1. reaction Ru(Me-amd)2(CO)2(g) + SiH4(g) → Ru(s) + SiH3N(C(CH3)(NCH3))(CH3)(g) + CH3NHCHCH2(g) + CH2NH(g) + 2 CO(g), Me-amd: N,N'-dimethylacetamidinate: rev-vdW-DF2 (remark: this method missed its lab check, putting depositions too far uphill) free energy of reaction, ΔG_r, at 200 °C and a partial pressure of 1 bar for each gas 0.28 eV, free energy of reaction, ΔG_r, at 300 °C and a partial pressure of 1 bar for each gas -0.19 eV